Computed values

BN [F-43m, no. 216], N primary knock-on atom (PKA), 184-atom simulation box at 0 K, 4 bonded B neighbours, impulse along [0.32 -0.48 1] at 26° to the direction towards one of them, N atom 4.4 Å forward along the recoil axis and 0.6 Å off it by r2SCAN molecular dynamics (remark: not checked against measurements; from the kinematics of one head-on collision with a free atom) => minimum H ion energy to give the threshold recoil (for any lasting damage) 215 eV, minimum He ion energy to give the threshold recoil (for any lasting damage) 77.8 eV, minimum B ion energy to give the threshold recoil (for any lasting damage) 54.7 eV, minimum F ion energy to give the threshold recoil (for any lasting damage) 55.1 eV, minimum Ar ion energy to give the threshold recoil (for any lasting damage) 70.0 eV, minimum As ion energy to give the threshold recoil (for any lasting damage) 101 eV
GaN [P63mc, no. 186], N primary knock-on atom (PKA), wurtzite-type, 192-atom supercell at 0 K, recoil atom 4-fold coordinated by Ga, launched along [0.11 0.08 -0.19 -1], 10° from head-on with a bonding partner, Ga atom 1.9 Å along the launch line and 0.3 Å off it by r2SCAN molecular dynamics (remark: not checked against measurements; from the kinematics of one head-on collision with a free atom) => minimum H ion energy to give the threshold recoil (for any lasting damage) 124 eV, minimum He ion energy to give the threshold recoil (for any lasting damage) 45.0 eV, minimum B ion energy to give the threshold recoil (for any lasting damage) 31.6 eV, minimum F ion energy to give the threshold recoil (for any lasting damage) 31.8 eV, minimum Ar ion energy to give the threshold recoil (for any lasting damage) 40.5 eV, minimum As ion energy to give the threshold recoil (for any lasting damage) 58.6 eV